Crystal; Space group; System; Theory; Specific surface energy [J/m^2]
AuMn2Zr3; P4/mmm; (110) facet, 4.5 Å thick; SevenNet-l3i5 (machine-learned potential); 1.33